Simulation summary

GaN(10-10) with one OH on each top Ga and one H on each top N, after adsorption of 4.1 HCl per nm², removal of one surface atom as NH3(g), simulation cell with a 0.99 nm² cross-section parallel to the surface | rev-vdW-DF2//r2SCAN+rVV10 (remark: not checked against measurements; a rebuilt layer, which a real surface needn't reach; an upper bound) | lowest removal energy found among the sites, with any ligands supplied by the surface: 1.63 eV
initially bare Si(111), with adatoms and rest atoms (2×2), after adsorbing 7.8 HCl per nm², removal of one surface atom as SiCl3(g), 1.53 nm² cell | RPBE//r2SCAN+rVV10 (remark: not checked against measurements; a rebuilt layer, which a real surface needn't reach; an upper bound) | lowest removal energy found among the sites, with any ligands supplied by the surface: 1.55 eV
initially clean In0.5Ga0.5As(110) after adsorption of 5.5 Cl atoms per nm², removal of one surface atom as InCl3(g), simulation cell with a 1.46 nm² cross-section parallel to the surface | RPBE//r2SCAN+rVV10 (remark: not checked against measurements; a rebuilt layer, which a real surface needn't reach; an upper bound; the alloy is an ordered stand-in) | lowest removal energy found among the sites, with any ligands supplied by the surface: 1.63 eV
4H-SiC(11-20), clean before adsorbing 29.8 F nm⁻², removal of one surface atom as SiF3(g), simulation cell with a 1.07 nm² cross-section parallel to the surface | HSE06//r2SCAN+rVV10 (remark: not checked against measurements; a rebuilt layer, which a real surface needn't reach; an upper bound) | lowest removal energy found among the sites, with any ligands supplied by the surface: 0.30 eV
partially Br-substituted Ge(110):H (one H per top Ge atom, 2.2 H nm⁻² exchanged for Br), removal of one surface atom as GeBr2(g), simulation cell with a 1.36 nm² cross-section parallel to the surface | r2SCAN+rVV10 (remark: not checked against measurements; an upper bound) | lowest removal energy found among the sites, with any ligands supplied by the surface: 4.21 eV
surface-hydroxylated m-ZrO2(001) having 7.5 bridging hydroxyls (OH) per nm² and then taking up 3.7 HF/nm², removal of one surface atom as H2O(g), simulation cell with a 1.07 nm² cross-section parallel to the surface | HSE06//r2SCAN+rVV10 (remark: not checked against measurements; an upper bound) | lowest removal energy found among the sites, with any ligands supplied by the surface: 1.02 eV
hydroxylated, reconstructed tetragonal SrTiO3(001) with a SrO termination, twofold Sr-bridging OH and lattice OH, after adsorbing 1.7 HF per nm², removal of one surface atom as SrF2(g), simulation cell with a 1.21 nm² cross-section parallel to the surface | rev-vdW-DF2//r2SCAN+rVV10 (remark: not checked against measurements; an upper bound) | lowest removal energy found among the sites, with any ligands supplied by the surface: 4.19 eV
bare Au(100) following hydrogen adsorption, 23.8 × 10¹⁴ cm⁻² H added, removal of one surface atom as AuH(g), simulation cell with a 1.34 nm² cross-section parallel to the surface | r2SCAN+rVV10 (remark: not checked against measurements; a rebuilt layer, which a real surface needn't reach; an upper bound) | lowest removal energy found among the sites, with any ligands supplied by the surface: 2.60 eV
(100) surface of Si0.5Ge0.5, reconstructed p(2×2) with buckled dimers and initially bare, after adsorbing 9.8 H per square nanometre, removal of one surface atom as GeH4(g), simulation cell with a 1.23 nm² cross-section parallel to the surface | HSE06//r2SCAN+rVV10 (remark: not checked against measurements; a rebuilt layer, which a real surface needn't reach; an upper bound; one random arrangement of the alloy) | lowest removal energy found among the sites, with any ligands supplied by the surface: 3.33 eV
initially bare anatase TiO2(001), after replacing 10.9 O per nm² by 2 F each, removal of one surface atom as TiF4(g), 1.28 nm² cell | rev-vdW-DF2//r2SCAN+rVV10 (remark: not checked against measurements; a rebuilt layer, which a real surface needn't reach; an upper bound; the starting surface has a lower form) | lowest removal energy found among the sites, with any ligands supplied by the surface: 0.80 eV